Calculated properties

We ran DFT (PBEsol) on substitutional Mg on the Pt site at the 1/2⟨110⟩ 60° dislocation in Pt in Fm-3m (Burgers vector 1/2⟨110⟩, line along ⟨110⟩, glide plane (111), one defect per 8.3 Å of line) and found that its distance from Mg to its nearest atom (in the bulk) is 2.74 Å and its Löwdin charge of Mg (in the bulk) is 1.15 e.
We ran r2SCAN meta-GGA on a single Mg interstitial in H-free a-SiOC containing 9% C (charge 0, mean over cells' lowest sites) (remark: this method missed its lab check; the glass is a bond-switching model) and found that its distance from Mg to its nearest atom is 1.90 Å.